Computed values

amorphous SiO2 with 4.1 OH/nm², (2,4-dimethylpentadienyl)(ethylcyclopentadienyl)ruthenium adsorbed on a full inhibitor layer of butylphosphonic acid (bound by BuPO3H2 + OH* → PC4H10O3* + H2O; 3.4 per nm²), less one molecule per cell,, simulation cell cross-section 1.45 nm² by transition-state theory on ωB97M-V//r2SCAN+rVV10 (remark: not checked against measurements; one patch of a glass that a learned potential made; the slab has a lower form; with estimated vibrations) => activation energy of non-dissociative desorption at 250 °C (Arrhenius) 0.95 eV, common logarithm of k_des in s⁻¹ for the molecularly adsorbed species leaving intact at 150 °C 7.5, common logarithm of k_des in s⁻¹ for the molecularly adsorbed species leaving intact at 250 °C 9.7, common logarithm of k_des in s⁻¹ for the molecularly adsorbed species leaving intact at 350 °C 11.2